When ordered Cs₀.₅K₀.₅HF₂ [I422] (+1.6% biaxial strain parallel to (001)) is calculated with PET-OMat-S+D3(BJ) (machine-learned potential), the mean atomic volume is 16.9 A^3/atom.

We ran rev-vdW-DF2 on Pb₅C₃Ge₂ [P3m1] (at 4.5 GPa) and found that its mean atomic volume is 21.8 A^3/atom.